Crystal; Symmetry; System; Method; Remark; Formation energy [eV]
ScAl₃O₆; Cm, No. 8; V_O× center (next to 1 Al and 2 Sc), supercell size: 30 atoms, reference: pure elements; SCAN; doubtful: it includes the strain energy of another functional's geometry; 6.99
AlBN2; P3m1; neutral N vacancy (next to 1 B), 36-atom cell, from the pure elements; PET-OMat-S+D3(BJ) (machine-learned potential); -; 3.65
YSc₃AlN₅; R3m, No. 160; V_N× center (site 5 of 5), supercell size: 30 atoms, reference: pure elements; r2SCAN+D3(BJ)+SOC; doubtful: it includes the strain energy of another functional's geometry; 4.12
ilmenite-type NaNbO₃; R-3, No. 148; V_Na× center, supercell size: 40 atoms, reference: pure elements; GGA-PBE; doubtful: it includes the strain energy of another functional's geometry; 4.99
tetragonal WSi₂; -; V_Si× center, 27-atom supercell, Si-rich conditions; PET-OMAD-S (machine-learned potential); -; 2.31
PdNiSi4; R-3m; neutral Pd-on-Ni antisite, 24-atom cell, from the pure elements; GGA-PBEsol; -; 0.53
Sb4SeTe5; P-1; neutral H interstitial, 30-atom cell, from the pure elements; LDA; doubtful: it includes the strain energy of another functional's geometry; 0.75
TaNb₃O₈; Cmmm, No. 65; V_O× center (site 2 of 3), supercell size: 24 atoms, reference: pure elements; GGA-PBEsol; -; 5.75
cubic Laves phase YIr₂; -; Ir_Y× center, 24-atom supercell, Y-rich conditions; GGA-PBEsol; -; 5.01
W₃MoSe₈; P-6m2, No. 187; V_Se× center (site 3 of 4), supercell size: 36 atoms, reference: pure elements; PBE+D3(BJ); -; 3.16
MgZnO₂; P3m1, No. 156; Cuᵢ× center, supercell size: 36 atoms, reference: pure elements; PET-OMat-S (machine-learned potential); -; 3.66
LiAg₂Al; Fm-3m, No. 225; V_Ag× center, supercell size: 32 atoms, reference: pure elements; GGA-PBE; -; 0.93
W₃MoO₁₂; P4, No. 75; V_W× center (site 3 of 3), supercell size: 32 atoms, reference: pure elements; r²SCAN; doubtful: it includes the strain energy of another functional's geometry; 18.28
SrMg₂CS; P3m1, No. 156; Sᵢ× center, supercell size: 30 atoms, reference: pure elements; GGA-PBEsol; -; -0.37
Al₂Cu; Pmmm, No. 47; Cu_Al× center (next to 8 Al and 4 Cu), 36-atom supercell, Al-rich conditions; PET-OMat-S (machine-learned potential); -; -0.10
SnPtS₂Se₂; P2/m, No. 10; V_Se× center, supercell size: 24 atoms, reference: pure elements; r2SCAN+D3(BJ); -; 2.16
RuCuAl4; P4/mmm; neutral C interstitial, 24-atom cell, from the pure elements; r²SCAN; -; 0.86
RbMgH₃; Pm-3m, No. 221; Mgᵢ× center, supercell size: 40 atoms, reference: pure elements; PET-OMat-S (machine-learned potential); -; 4.45
Ge₇Sn; Pmn2₁, No. 31; V_Ge× center (site 6 of 7), 32-atom supercell, Ge-rich conditions; GGA-PBEsol; -; 2.00
Ru₂Al₃; I4/mmm, No. 139; V_Al× center (next to 6 Al and 8 Ru), 45-atom supercell, Ru-rich conditions; LAK; doubtful: it includes the strain energy of another functional's geometry; 3.02
ZrN; I4/mmm; neutral H interstitial, under -0.75% of biaxial strain in the (001) plane, 32-atom cell, Zr-rich; GGA-PBE; -; 1.47
GaAl₃O₆; R3, No. 146; Al_Ga× center, supercell size: 40 atoms, reference: pure elements; revPBE; doubtful: it includes the strain energy of another functional's geometry; -2.95
Ga₂AlAs₂Sb; P3m1, No. 156; Sbᵢ× center, supercell size: 24 atoms, reference: pure elements; LDA; doubtful; 3.34
In2GaP3; Imm2; neutral P vacancy (next to 2 Ga and 2 In), 30-atom cell, from the pure elements; GGA-PBEsol; -; 2.90